{"formula": "Ir2TlAs2", "sg": "I4/mmm", "xc": "r²SCAN", "formation energy [eV/atom]": -0.25}
{"formula": "Mg2NbN3", "sg": "C2/c, no. 15", "xc": "HSE06", "formation energy [eV/atom]": -1.10}
{"formula": "HfAl2", "sg": "Fd-3m, no. 227", "xc": "r²SCAN", "formation energy [eV/atom]": -0.51}
{"formula": "Ni4Be3Si", "sg": "R-3m, no. 166", "xc": "r²SCAN", "formation energy [eV/atom]": -0.48}